First-principles data

Q: What does GGA-PBEsol give for monoclinic PdPt₄ [#12] (+1% biaxial (001) strain at constant perpendicular cell length)?
A: The density of states within about 0.2 eV of the Fermi level is 1.861 states/eV per atom, the energy relative to the unstrained cell is 5.394 meV/atom and the mean in-plane stress, positive in tension is 5.468 GPa.

Task: estimate the r²SCAN result for orthorhombic ordered LiAuSnSb₁.₅As₀.₅ [#42].
Answer: density of states within about 0.2 eV of the Fermi level 0.168 states/eV per atom

Q: What does GGA-PBE give for C11b Cr2Al [I4/mmm] (+1% uniaxial strain along [110])?
A: The density of states within about 0.2 eV of the Fermi level is 0.880 states/eV per atom, the mean Fermi velocity is 2.624 10⁵ m/s, the energy relative to the unstrained cell is 1.061 meV/atom and the uniaxial stress, positive in tension is 2.950 GPa.

Q: What does r²SCAN give for BaWO3 [Pm-3m]?
A: The density of states within about 0.2 eV of the Fermi level is 0.340 states/eV per atom, the shear modulus (Hill average) is 99.94 GPa, the Young's modulus (Hill average) is 258.0 GPa, the elastic constant C11 is 380.6 GPa, the elastic constant C12 is 118.0 GPa and the elastic constant C44 is 83.19 GPa.

Q: What does optB86b-vdW give for CsCl-type LiAg [#221]?
A: The density of states within about 0.2 eV of the Fermi level is 0.292 states/eV per atom and the mean Fermi velocity is 9.237 10⁵ m/s.

Task: estimate the GGA-PBE result for tetragonal ordered Ta₀.₅Nb₀.₅Ir [#123] (-1.6% equibiaxial strain in (001)).
Answer: density of states within about 0.2 eV of the Fermi level 0.810 states/eV per atom

Q: What does LDA give for cubic TlAu₂Y [#225] (P = 0.5 GPa)?
A: The density of states within about 0.2 eV of the Fermi level is 0.449 states/eV per atom and the mean Fermi velocity is 8.464 10⁵ m/s.

Q: What does GGA-PBE give for orthorhombic NiLi₃C₄ [#71]?
A: The density of states within about 0.2 eV of the Fermi level is 0.128 states/eV per atom.